{"formula": "CaMg5Sc4", "sg": "P4/mmm", "case": "Lu on the Sc site (Lu_Sc) (next to 8 Mg and 6 Sc), 1 in 16", "xc": "DFT (r2SCAN)", "lattice constant a [Å]": 3.652, "lattice constant c [Å]": 18.64, "mean distance from the doped site to its 14 nearest neighbours [Å]": 3.366, "change in volume per atom [%]": 0.501}
{"formula": "Al6P5As", "sg": "C2", "xc": "hybrid DFT (HSE06)", "volume [Å³ per atom]": 21}
{"formula": "AlTiSiN", "sg": "P63mc", "case": "(10-10) surface, 4.9 Å film", "xc": "hybrid DFT (HSE06)", "remark": "doubtful: the gap is so narrow that the bands may be crossed or inverted", "computed band gap [eV]": 0.1}
{"formula": "Ca2In2S5", "sg": "P-3m1", "xc": "PET-OMAD-S+D3(BJ) (machine-learned potential)", "volume [Å³ per atom]": 24}
{"formula": "Mg2YAg", "sg": "Imm2", "xc": "DFT (r2SCAN)", "lattice constant a [Å]": 5.009, "lattice constant b [Å]": 5.014, "lattice constant c [Å]": 7.084, "density [g/cm³]": 4.580, "mean distance to the nearest neighbour [Å]": 3.067, "mean distance from Mg to its 8 nearest neighbours [Å]": 3.068}
{"formula": "Pb3CdS4", "sg": "Imm2", "case": "(100) surface, 4.1 Å film", "xc": "DFT (r2SCAN)", "surface energy [J/m²]": 0.2}
{"formula": "(010)-oriented Fe2Pd7 surface", "sg": "Fmmm", "case": "11.3 Å film", "xc": "DFT (r2SCAN)", "computed band gap [eV]": 0.0}
{"formula": "(100)-oriented ZrIn2Al surface", "sg": "I4/mmm", "case": "8.2 Å film", "xc": "DFT (PBEsol)", "surface energy [J/m²]": 1.5}
{"formula": "(110)-oriented Sc3AgIn2 surface", "sg": "P4/mmm", "case": "4.7 Å film", "xc": "rMS-RPBEl", "density of states within about 0.2 eV of the Fermi level [states/eV per atom]": 1.205}
{"formula": "L12 Fe3Ge", "case": "Mo on the Ge site (Mo_Ge), 1 in 8", "xc": "DFT (r2SCAN)", "remark": "doubtful: the k-mesh, or the interpolation on it, may be too coarse", "lattice constant a [Å]": 3.669, "mean distance from the doped site to its 12 nearest neighbours [Å]": 2.634, "change in volume per atom [%]": 0.193}
{"formula": "Ga3As2Sb", "sg": "Cmc21", "case": "(110) surface, 12.1 Å film", "xc": "SCAN+rVV10", "electron affinity [eV]": 3.9}
{"formula": "osmium(IV) chloride (OsCl4)", "sg": "Cmmm", "case": "vanadium on the Os site, 1 in 6", "xc": "DFT-LDA", "remark": "doubtful: it includes the strain energy of another functional's geometry", "substitution energy [eV]": -3.7}
{"formula": "W2MoReS8", "sg": "Imm2", "xc": "DFT (r2SCAN)", "density of states within about 0.4 eV of the Fermi level [states/eV per atom]": 0.232}
{"formula": "NbRh2Al", "case": "(110) film, about 8 Å thick, with Ga for the outermost Al", "xc": "DFT (r2SCAN)", "work function [eV]": 4.5}
{"formula": "ScAu3", "sg": "Pmmn", "xc": "PET-OMat-S (machine-learned potential)", "lowest optical phonon at the zone centre (negative if imaginary) [cm⁻¹]": 51.69}
{"formula": "VCr3", "sg": "P4/mmm", "xc": "DFT (r2SCAN)", "lattice constant a [Å]": 4.045, "lattice constant c [Å]": 2.861}